compound; system; functional; remark; ground-state QTAIM charge of Zn [e]; atoms-in-molecules (AIM) charge on Zn with the core vacancy present and its charge counted [e]
hydroxylated wurtzite ZnO(0001), with 5.6 bridging OH per nm²; "surface Zn atom (bonded to 4 O; 1.3 Å below the adsorbate-free surface's top heavy atom; one of 3 alike) beside the adsorbed product of the step OH* + EtSH → SEt* + H2O, coverage 0.92 per nm²"; r²SCAN on r²SCAN+rVV10 geometries; "the slab has an unscreened polarization field; the product may have lower forms"; 1.28; 1.84